Calculated properties

- Ni3InN in Pm-3m, (210) surface, no spin: r2SCAN surface energy γ 1.6 J m⁻²
- triclinic H2BPO5(1 -1 0) surface in No. 1: r2SCAN+D4 surface energy γ 0.8 J m⁻²
- hexagonal barium arsenide (BaAs) in No. 189, (11-20) slab: r2SCAN (remark: may be polar) surface energy γ 0.7 J m⁻²
- paratellurite (tellurium dioxide), (2 0 1) slab: r2SCAN surface energy γ 0.5 J m⁻²